Calculated properties

Crystal  System  Theory  Remark  Result
the aqueous cleavage of the Si-O bond of Si(OH)3-OSi(OH)3 (a cluster model of SiO2) by water (helped by H3PO4)  3 further explicit waters, etchant at 1 mol/L, associative path  ωB97M-V/C-PCM//B3LYP-D4  this method missed its lab check; a structure keeps a stray imaginary mode  Gibbs free energy of the second intermediate (adduct) relative to the separated reactants at 25 °C 82.9 kJ mol⁻¹
reaction of the HF₂⁻ anion with Si(GeH₃)₂(OH)–GeH₃ (model compound for SiGe) that cleaves the Si–Ge linkage in water  3 further explicit waters, etchant at 1 mol/L, associative path  ωB97M-V/SMD//B3LYP-D4  this method missed its lab check; a structure keeps a stray imaginary mode  ΔG of the second intermediate vs. separated reactants (bond broken, new group bound to the center, 25 °C) 38.9 kJ mol⁻¹
aqueous cleavage of the Si-Ge bond of Si(OSiH3)3-GeH3 (a cluster model of SiGe under its native oxide) by HF  3 further explicit waters, etchant at 1 mol/L, associative path  r2SCAN-D4/SMD//B3LYP-D4  this method missed its lab check; a structure keeps a stray imaginary mode  ΔG of the second intermediate vs. separated reactants (bond broken, new group bound to the center, 25 °C) 33.1 kJ mol⁻¹
splitting of the Ge-Ge bond by aqueous F⁻ in the GeH(GeH₃)F-GeH₃ cluster representing germanium  3 further explicit waters, etchant at 1 mol/L, associative path  ωB97M-V/SMD//B3LYP-D4  this method missed its lab check; a structure keeps a stray imaginary mode  ΔG of the second intermediate vs. separated reactants (bond broken, new group bound to the center, 25 °C) 118.7 kJ mol⁻¹
H₃O⁺-mediated Si–N hydrolysis in the SiN_x cluster model Si(NH₂)₂F-NHSiH₃ in aqueous acid  4 further explicit waters, etchant at 1 mol/L, associative path  PBE0-D3(BJ)/SMD//B3LYP-D4  this method missed its lab check; a structure keeps a stray imaginary mode  Gibbs free energy of the second intermediate (adduct) relative to the separated reactants at 25 °C -26.9 kJ mol⁻¹